* zinc(II) oxide (space group P6_3mc, No. 186), -0.5% biaxial strain in the (11-20) plane: Tersoff (force field) lowest q = 0 optical phonon frequency ν_opt (minus sign if imaginary) 37.81 1/cm
* AlGa2Sb3 (space group I-4m2, No. 119): DFT (r2SCAN) lowest q = 0 optical phonon frequency ν_opt (minus sign if imaginary) 54.67 1/cm, directionally averaged lattice thermal conductivity κL at 300 K 38.19 W/m·K, lattice thermal conductivity perpendicular to the c axis at 300 K 40.30 W/m·K, average lattice thermal conductivity of the isotopically pure crystal at 300 K 39.01 W/m·K
* Au2Pt (space group P-3m1, No. 164): EAM (force field) lowest q = 0 optical phonon frequency ν_opt (minus sign if imaginary) 39.14 1/cm
* ThNa2As2 (space group P-3m1, No. 164): DFT (r2SCAN) lowest q = 0 optical phonon frequency ν_opt (minus sign if imaginary) 103.9 1/cm
* Ni4CoFeTa2 (space group Cmmm, No. 65): EAM (force field) lowest q = 0 optical phonon frequency ν_opt (minus sign if imaginary) 90.96 1/cm
* InAsS (space group P2_1/m, No. 11), +2.4% uniaxial strain along [100], other dimensions held: DFT (LDA) lowest q = 0 optical phonon frequency ν_opt (minus sign if imaginary) 25.56 1/cm
* RuSc2Mg (space group P4/mmm, No. 123): DFT (r2SCAN) lowest q = 0 optical phonon frequency ν_opt (minus sign if imaginary) 137.4 1/cm
* CdCu2SiSeTe3 (space group Cm, No. 8), -2% uniaxial strain along [100]: DFT (r2SCAN) lowest q = 0 optical phonon frequency ν_opt (minus sign if imaginary) 44.78 1/cm
* Ag5CdSr (space group I-4m2, No. 119): hybrid DFT (HSE06) lowest q = 0 optical phonon frequency ν_opt (minus sign if imaginary) 59.91 1/cm
* WAlLaO6 (space group P312, No. 149): DFT-PBEsol lowest q = 0 optical phonon frequency ν_opt (minus sign if imaginary) 101.7 1/cm, direction-averaged optical dielectric constant 4.523, orientationally averaged refractive index in the long-wavelength limit 2.127, extraordinary minus ordinary refractive index -0.044
* AgNi3Co2 (space group P4/mmm, No. 123): DFT (r2SCAN) lowest q = 0 optical phonon frequency ν_opt (minus sign if imaginary) 85.08 1/cm
* ScAgFr2Br2Cl4 (space group I4/mmm, No. 139): DFT (r2SCAN) lowest q = 0 optical phonon frequency ν_opt (minus sign if imaginary) 30.80 1/cm, direction-averaged optical dielectric constant 3.422, orientationally averaged refractive index in the long-wavelength limit 1.850, extraordinary minus ordinary refractive index 0.067